Computed values

When Cl_i at the interstitial-type Frank partial in Si (space group Fd3̄m) (Burgers vector 1/3⟨111⟩, line along ⟨110⟩, fault plane (111), core structure: 5/7 ring, with every atom fourfold, one defect per 15.4 Å of line) is calculated with r2SCAN, the distance from Cl to its nearest atom (in the bulk, charge +1) is 2.14 Å and the Löwdin charge of Cl (in the bulk, charge +1) is 0.00 e.
We ran ωB97M-V//ωB97X-D3(BJ) on gaseous NiCl (name: nickel monochloride) (remark: an electronic state is unsure; not a one-electron transition, so may not be a spectrum's first strong band) and found that its Ni 3d share of the orbital emptied by vertical ionization is 68 %, its Cl 3p share of the orbital emptied by vertical ionization is 31 % and its root-mean-square radius of the orbital emptied by vertical ionization is 1.3 Å.
When one HF molecule in borophosphosilicate glass with three B and two P to 14 Si (modelled as Si28B6P4O75) (at one cell's bottleneck, centred 2.22 Å from the nearest atom of the undisturbed glass, closest contact H to O 2.35 Å) is calculated with r2SCAN+rVV10 (remark: not checked against measurements; the glass is a bond-switching model; for the intact gas, which may also react with the glass), the barrier to permeation (highest point of the easiest path through the glass, relative to the free gas) is -0.17 eV, the barrier to diffusion (highest point of the easiest path through the glass, relative to the lowest site) is 0.54 eV and the zero-point correction to the barrier to permeation is 0.04 eV.
When the reaction Rh(chd)* + O* → Rh(cyclo[CH2CHCHCHCHCH])* + OH* on Rh(211) (chd: 1,3-cyclohexadiene) is calculated with harmonic transition-state theory on optB88-vdW//rev-vdW-DF2 (remark: the same calculation in rev-vdW-DF2 missed its lab check on barriers), the log10 of the forward rate constant in s⁻¹ (200 °C, per site at unit coverages) is 0.8, the log10 of the forward rate constant in s⁻¹ (300 °C, per site at unit coverages) is 3.0, the log10 of the forward rate constant in s⁻¹ (400 °C, per site at unit coverages) is 4.6 and the log10 of the backward rate constant in s⁻¹ (300 °C, per site at unit coverages) is -0.9.
We ran r2SCAN on HSE06 geometries on an oxygen–zirconium divacancy (VO–VZr) in monoclinic ZrO₂ (charge -3, spin 1/2, on the O site with 3 Zr at a mean 2.09 Å, about C1 symmetry, nucleus: Zr with 6 O at 2.05 to 2.27 Å, 3.43 Å from the atom with the most spin) and found that its net spin on the atom (in its Voronoi cell) is 0.287 electrons.
When Pca2₁ ZrO₂ with 3.12% Sr on cation sites, compensated by vacancies on 1.56% of O sites (εxx = εyy = -3% referred to the polar phase's (001) plane, this phase's own lowest-energy orientation, one SQS realization, Zr₃₁SrO₆₃) is calculated with PBEsol (remark: not checked against measurements), the shortest edge of the pseudocubic cell is 4.904 Å, the middle edge of the pseudocubic cell is 5.109 Å and the longest edge of the pseudocubic cell is 5.327 Å.
When breaking of the H–I bond of surface-bound HI, giving H* and I*, on Ru(0001) predosed to 5.9 I per nm² (surface cell area 1.02 nm²) is calculated with optB88-vdW//rev-vdW-DF2 (remark: not checked against measurements), the reaction energy (each species adsorbed separately) is -1.09 eV.
When an O atom (bonded to 3 Ga; 2.77 Å from the defect) at interstitial H (charge -1; as a hydroxyl; nearest metals Ga at 2.6 Å, Ga at 2.6 Å, In at 2.8 Å, Ga at 3.1 Å and Ga at 3.1 Å) in a-In-Ga-O (cation ratio In:Ga = 1:5) is calculated with LAK on r2SCAN geometries (remark: such values missed their lab check; a learned potential made the glass; metals trap two of the electrons, and in HSE06 such forms are almost never as stable as charge +1), the quadrupole coupling C_Q of ¹⁷O is 4.41 MHz.
We ran DD-r2SCAN on Ni on C's site in C (space group Fd-3m) (net spin 1 μB at charge +1 and 2 μB at charge 0) (remark: the spin is unsure; such values missed their lab check) and found that its emission width at 0 K (electron capture at charge +1) is 0.22 eV and its emission width at 0 K (hole capture at charge 0) is 0.23 eV.
We ran r2SCAN+rVV10 on Ta cluster with 6 atoms on a free-standing MoS₂ single layer containing V_S at one in 16 top S sites (energetically best mounded or standing shape) and found that its shortest Ta-Ta distance within the cluster is 2.44 Å, its shortest distance to a surface S atom is 2.37 Å, its net Bader charge on the cluster is 2.59 e, its net Hirshfeld spin moment on the cluster is 1.5 μB and its adhesion energy against the free cluster frozen in this shape (positive if bound) is 9.69 eV.
When a shorted capacitor of wurtzite AlN (0001) between Ag(111) electrodes (8 cation planes thick, fcc Ag strained to fit the film, abrupt single-domain model) is calculated with PBEsol with a finer k-mesh on r2SCAN+rVV10 geometries (remark: the same calculation in HSE06 missed its lab check; the electrode is strained by up to 5.3%; an electrode reconstructed), the electron barrier (interface that the polarization points away from) is 3.30 eV, the electron barrier (interface that the polarization points toward) is 2.14 eV, the hole barrier (interface that the polarization points away from) is 0.89 eV and the hole barrier (interface that the polarization points toward) is 2.05 eV.
When a Zn atom (bonded to 4 O at 1.90 to 2.03 Å) in a-In-Zn-O (cation ratio In:Zn = 1:1) (non-defective cell, melt-quench realization 1) is calculated with r2SCAN with semicore states (remark: such values missed their lab check; a learned potential made the glass), the quadrupole coupling C_Q of ⁶⁷Zn is -21.5 MHz.
We ran PBE0-D3(BJ)//ωB97X-D3(BJ) on the gas-phase dissociative electron attachment e⁻ + WF5(OSiMe3) → WF4(OSiMe3)⁻ + F (remark: not checked against measurements; a ground state's spin is unsure) and found that its thermochemical threshold energy at 0 K is 3.35 eV.
We ran HSE06 on r2SCAN geometries on an H atom (neighbours In at 1.85 Å (which has 3 O), In at 1.95 Å (4 O); nearest O at 2.51 and 2.51 Å) at an O vacancy holding two H (charge 0; as two H on metals; the missing O was bonded to 3 In; nearest metals In at 1.7 Å, In at 2.3 Å, In at 2.3 Å, In at 3.1 Å and In at 3.6 Å) in amorphous multicomponent oxide with In, Ga and Zn cations in a mole ratio of 10:1:1 (remark: such values missed their lab check, which had only other elements; a learned potential made the glass) and found that its quadrupole coupling C_Q of ²H is 0.049 MHz and its field-gradient asymmetry η is 0.25.
When gaseous AlHI (name: hydridoiodoaluminium) is calculated with ωB97M-V//ωB97X-D3(BJ), the Al 3p share of the orbital emptied by vertical ionization is 34 %, the Al 3s share of the orbital emptied by vertical ionization is 30 %, the I 5p share of the orbital emptied by vertical ionization is 18 %, the H 1s share of the orbital emptied by vertical ionization is 11 %, the share of the orbital emptied by vertical ionization that lies outside the free atoms' occupied shells is 6 % and the root-mean-square radius of the orbital emptied by vertical ionization is 2.0 Å.
We ran B2GP-PLYP-D3(BJ)//ωB97X-D3(BJ) on the gas-phase dissociative ionization e⁻ + Te(OMe) → Te⁺ + OCH3 + 2 e⁻ (remark: not checked against measurements) and found that its thermochemical threshold energy at 0 K is 11.02 eV.
When free-standing 2H-MoSe₂ monolayer with Se at the Mo site is calculated with dielectric-dependent range-separated hybrid r2SCAN (remark: such values missed their lab check), the transition level above valence band (+1/0) is 0.48 eV, the transition level below conduction band (+1/0) is 1.96 eV, the transition level relative to the vacuum level (+1/0) is -5.51 eV, the transition level above valence band (0/-1) is 1.50 eV, the transition level below conduction band (0/-1) is 0.93 eV and the transition level relative to the vacuum level (0/-1) is -4.48 eV.
When nickel incorporated on the hafnium sublattice (NiHf) in m-HfO₂ (spin magnetic moments of 2 and 1 μB in charge states 0 and -1, respectively) is calculated with r2SCAN (remark: the spin is unsure; such values missed their lab check), the effective phonon energy (charge 0, along the 0/-1 configuration coordinate) is 24 meV, the relaxation energy (charge -1, from the geometry of charge 0) is 1.07 eV, the Huang Rhys factor (charge -1, from the geometry of charge 0) is 30, the effective phonon energy (charge -1, along the 0/-1 configuration coordinate) is 30 meV and the emission width at 0 K (electron capture at charge 0) is 0.50 eV.
When RuCp2 adsorbed on amorphous Al2O3 with 7.2 F per nm² (undissociated, 0.90 molecules/nm²) is calculated with RPBE-D3//r2SCAN+rVV10 (remark: not checked against measurements; one small patch, and a learned potential made the glass; the surface is metastable, as it has a lower form), the adsorption energy (negative if bound) is -0.92 eV.
When the reaction [C5H7O2]* + HfCp2Cl2 → Cl* + [C5H7O2]Hf(C5H5)2Cl (HfCp2Cl2 = dichlorobis(cyclopentadienyl)hafnium) at a full inhibitor layer of acetylacetone (enol) (bound by Hacac + NH2* → C5H7O2* + NH3; 3.4 per nm²), less one molecule per cell, on amorphous Si3N4 with 4.3 NH2 and 4.3 NH per nm² (1.16 nm² cell, gas at 10 Pa) is calculated with transition-state theory on rev-vdW-DF2//r2SCAN+rVV10 (remark: not checked against measurements; a higher saddle may lie on the way; a spectator ligand has slipped on or left its metal; from a constrained structure, not a true saddle; its edge-sharing tetrahedra may be unusually reactive; one patch of a glass that a learned potential made; the slab has a lower form; with estimated vibrations), the log10 of the net rate per site in s⁻¹, ignoring competing reactions (150 °C) is -37.0, the log10 of the net rate per site in s⁻¹, ignoring competing reactions (250 °C) is -30.4 and the log10 of the net rate per site in s⁻¹, ignoring competing reactions (350 °C) is -25.9.
We ran harmonic transition-state theory on RPBE//rev-vdW-DF2 on decomposition of adsorbed CH₃C(C)NCCH to adsorbed CH₃C(C)NC and adsorbed CH on Co/Si-terminated CoSi(100) and found that its log10 of the forward rate constant in s⁻¹ (200 °C) is -1.2, its log10 of the forward rate constant in s⁻¹ (300 °C) is 1.4, its log10 of the forward rate constant in s⁻¹ (400 °C) is 3.2 and its log10 of the backward rate constant in s⁻¹ (300 °C, per site at unit coverages) is 2.8.
We ran optB88-vdW//rev-vdW-DF2 on the reaction Cu(hfac)2* → Cu(hfac)* + hfac* on Al-terminated θ-CuAl2(001) precovered with 3.8 CH3 per nm² (1.83 nm² cell, hfac: hexafluoroacetylacetonate) (remark: the same calculation in rev-vdW-DF2 missed its lab check on clean surfaces' barriers; the saddle has no imaginary mode on a rigid slab; the surface itself rearranges; the search may have missed a lower arrangement of the layer; it binds differently on the clean surface) and found that its energy of the transition state less that on the clean surface, both relative to the gas is 0.27 eV.
We ran ωB97M-V//ωB97X-D3(BJ) on Cl⁻ production by DEA to gas-phase CuCl(PH₃) with Cu(PH₃) as the neutral fragment (remark: not checked against measurements) and found that its thermochemical threshold energy at 0 K is 1.43 eV.
When a Zn atom (bonded to 4 O; to 5 O without the defect; 2.41 Å from the defect) at interstitial H (charge -1; as a hydroxyl; nearest metals Zn at 2.3 Å, Zn at 2.4 Å, Ga at 2.7 Å, Zn at 2.7 Å and Ga at 2.7 Å) in amorphous In-Ga-Zn oxide (In:Ga:Zn = 2:2:1) is calculated with r2SCAN (remark: not checked against measurements; a learned potential made the glass; the structure isn't a minimum in HSE06; metals trap two of the electrons, and in HSE06 such forms are almost never as stable as charge +1; without the cell's charged background, about 0.2 eV higher per unit of positive charge; with the core hole its sign may differ), the initial-state Zn 1s binding-energy shift (relative to its element's mean in the defect-free film) is -0.20 eV and the initial-state Zn 1s binding-energy shift (relative to the same atom without the defect) is -0.31 eV.
We ran RPBE-D3//r2SCAN+rVV10 on SiH3(NMe2) adsorbed on a free monolayer of WSe2 (undissociated, 0.66 molecules/nm²) (remark: not checked against measurements) and found that its adsorption energy (negative if bound) is -0.52 eV.
We ran PBEsol on rutile TiO2 ((001) film strained 50% of the way to the lattice of MoO2, space group I-4) (remark: not checked against measurements) and found that its lowest zone-center optical phonon (24-atom cell, no LO-TO splitting) is 38 cm-1 and its highest zone-center optical phonon (24-atom cell, no LO-TO splitting) is 767 cm-1.
We ran r2SCAN+rVV10 on the reaction O-Ti(OiPr)3* + H2O → O-Ti(OH)(OiPr)2* + iPrOH (co-reactant's ligand exchange; following O-H* + Ti(OiPr)4 → O-Ti(OiPr)3* + iPrOH; the grafted Ti is bonded to one O and one OH of the surface) on hydroxylated anatase TiO2(001), with 4.7 terminal OH per nm² (1.28 nm² cell) (remark: not checked against measurements) and found that its adsorption energy before reaction (negative if bound) is -0.65 eV and its reaction energy (from the separated reactants to the separated products, at the best site found) is -0.03 eV.
We ran PBE0-D3(BJ)//ωB97X-D3(BJ) on the gas-phase dissociative electron attachment e⁻ + IrCp(py) → IrCp⁻ + pyridine (py: pyridine) (remark: not checked against measurements) and found that its thermochemical threshold energy at 0 K is 2.51 eV.
We ran ωB97X-D3(BJ) on the gas-phase ligand-exchange reaction MoOCl₃ + BH₃ → MoH(O)Cl₂ + BH₂Cl and found that its Mo-H distance (new bond in the first product) is 1.66 Å, its Mo-H Mayer bond order (new bond in the first product) is 0.95 and its Hirshfeld charge on the Mo in the first product is 0.72 e.
We ran r2SCAN on an O atom (neighbours Ga at 1.83 Å (which has 4 O), Ga at 1.87 Å (5 O), In at 2.22 Å (5 O); 3.32 Å from the defect) at an O vacancy (charge 0; the missing O was bonded to 2 In and 1 Zn; nearest metals In at 1.8 Å, In at 1.9 Å, Zn at 2.0 Å, Ga at 3.0 Å and Zn at 3.4 Å) in amorphous InGaZnO4 (cooled at 3 K/ps) (remark: such values missed their lab check; a learned potential made the glass) and found that its quadrupole coupling C_Q of ¹⁷O is 4.93 MHz and its field-gradient asymmetry η is 0.76.
When the gas-phase dissociative ionization e⁻ + ZrCl4(NCMe) → ZrCl4⁺ + MeCN + 2 e⁻ (NCMe: acetonitrile) is calculated with PBE0-D3(BJ)//ωB97X-D3(BJ) (remark: not checked against measurements), the thermochemical threshold energy at 0 K is 11.82 eV.
We ran RPBE on r2SCAN geometries on Zn_W in a-WN (unweighted average over sites) (remark: not checked against measurements; a learned potential made the glass) and found that its substitution energy (against bulk Zn and bulk W) is 0.96 eV.